Computed values

Calculations on yttrium monohydride (YH) (P-3m1) with GGA-PBEsol yield a formation enthalpy of -0.6 eV/atom.
As measured, ZnGa2O4 (spinel, Fd-3m) has a density of 6.17 g/cm³ (single crystal). Calculations on zinc gallate (ZnGa2O4) (I-42d) with r²SCAN yield a crystal density of 5.37 g/cm³, a formation energy ΔEcp relative to the most competing phases of 69 meV per atom and an E_coh per atom of 4.59 eV/atom.